Simulation summary

amorphous indium-zinc oxide (2:1 In:Zn), O atom (bonded to 4 In; 3.09 Å from the defect) at interstitial H (charge +1; as a hydroxyl; nearest metals In at 2.6 Å, In at 2.6 Å, In at 2.7 Å, Zn at 2.8 Å and Zn at 2.9 Å) / r2SCAN meta-GGA (remark: not checked against measurements; a learned potential made the glass; without the cell's charged background, about 0.2 eV higher per unit of positive charge; with the core hole its sign may differ) / O 1s BE shift (initial state only) vs. mean O BE of the defect-free film: 0.12 eV / O 1s BE shift (initial state only, same atom, defective minus pristine): 0.17 eV